DFT results

PBEsol run on ZnVAlO₄ (Imma, No. 74) finished: total magnetic moment per atom = 0.29 Bohr magnetons per atom
B1WC run on PrTeF (P4/nmm, No. 129) finished: total magnetic moment per atom = 0.67 Bohr magnetons per atom
r2SCAN run on NiPbF6 (R-3) finished: total magnetic moment per atom = 0.25 Bohr magnetons per atom
HSE12s run on Fe₆Co₃SiGe₂ (C2/m, No. 12) finished: total magnetic moment per atom = 2.08 Bohr magnetons per atom
LDA (VWN) run on cubic lanthanum orthoferrite finished: total magnetic moment per atom = 0.58 Bohr magnetons per atom; vs experiment: LaFeO3 (orthorhombic perovskite, Pnma): saturation moment per atom = 0.0088 μB (single crystal, in a saturating field, weak ferromagnetic moment of canted antiferromagnet)
HSE06 run on Ta₃OsRu₂Fe₃Zn₃ (Imm2, No. 44) finished: total magnetic moment per atom = 0.46 Bohr magnetons per atom
HSE06 run on CoPd7 (I4/mmm) finished: total magnetic moment per atom = 0.61 Bohr magnetons per atom
PBEsol+U run on AgNi2AlO4 (I-42m), +2.4% biaxial strain in the (110) plane finished: total magnetic moment per atom = 0.50 Bohr magnetons per atom
HSE06 run on SrMo₂O₄ (I4₁/amd, No. 141) finished: total magnetic moment per atom = 0.00 Bohr magnetons per atom
rVV10 run on 2H-VS2 (P63/mmc) finished: total magnetic moment per atom = 0.29 Bohr magnetons per atom
PBEsol0 run on RbNiSbF₆ (P3, No. 143) finished: total magnetic moment per atom = 0.22 Bohr magnetons per atom
MS-B86bl run on Mn₂RhGe (P4/mmm, No. 123) finished: total magnetic moment per atom = 1.80 Bohr magnetons per atom
HSE06 run on CoPt8 (I4/mmm) finished: total magnetic moment per atom = 0.57 Bohr magnetons per atom
r²SCAN+D3(BJ) run on Ti3RuCd2 (P4/mmm) finished: total magnetic moment per atom = 0.03 Bohr magnetons per atom
OFR2 run on VCu₃ (Pm3̄m, No. 221) finished: total magnetic moment per atom = 0.77 Bohr magnetons per atom
r2SCAN run on L12 Fe3Ga (Pm-3m), +1% biaxial strain in the (001) plane finished: total magnetic moment per atom = 1.82 Bohr magnetons per atom